Q: What does r2SCAN+rVV10 give for the band of the rock of CH3 bonded to Si (mixed with the antisymmetric Si-C stretch of CH3 bonded to Si; the 2nd highest in wavenumber of 3 such; 2 modes per cell) at the reacting site before the step O-SiMe3* + SiH(NMe2)3 → O-SiH(NMe2)2* + SiMe3(NMe2) (earlier: SiMe3(NMe2) binds at O-H and loses NMe2 as HNMe2) on hydroxylated (101) face of α-cristobalite SiO₂ with 4.9 OH nm⁻² present as single silanols (1.6 nm² per periodic cell) (remark: such values missed their lab check in r2SCAN+rVV10)?
A: The intensity-weighted mean harmonic frequency is 762 cm^-1 and the harmonic frequency with H replaced by D is 621 cm^-1.

Task: estimate the r2SCAN+rVV10 result for a gain peak (mostly the symmetric C-H stretch of CH3 bonded to O; the higher in wavenumber of 2 such) in the infrared difference spectrum (after less before, reacting groups only, field normal to the surface, 20 cm-1 line width) of the step Si-H* + SiPh(OMe)3 → Si-SiPh(OMe)2* + MeOH on hydrogen-terminated silicon (100)-(2×1) with one hydrogen atom at each end of every dimer (1.2 nm² per periodic cell) (remark: the product may have lower forms).
Answer: harmonic vibrational wavenumber ν̃ 2988 cm^-1

Q: What does rev-vdW-DF2 give for the band of the rock of CH3 bonded to C (mixed with the twist of CH2 bonded to C and Zn; wag of CH2 bonded to C and Zn; the 4th highest in wavenumber of 4 such; 2 modes per cell) at the reacting site before the step ZnEt* → Zn* + Et* (earlier: ZnEt2 dissociates at its bond to Et) on bare Ru(0001) surface (1.0 nm² per periodic cell) (remark: such values missed their lab check in r2SCAN+rVV10)?
A: The intensity-weighted mean harmonic frequency is 910 cm^-1.

Task: estimate the rev-vdW-DF2 result for the band of the antisymmetric N-H stretch of hydrogen-bonded NH2 bonded to Si (one mode per cell) at the reacting site before the step N-H* + HfCl4 → N-HfCl3* + HCl on amorphous Si₃N₄ slab bearing 4.3 NH₂ and 4.3 NH per square nanometer of surface (1.2 nm² per periodic cell) (remark: such values missed their lab check in r2SCAN+rVV10; one small patch, and a learned potential made the glass).
Answer: harmonic vibrational wavenumber ν̃ 3533 cm^-1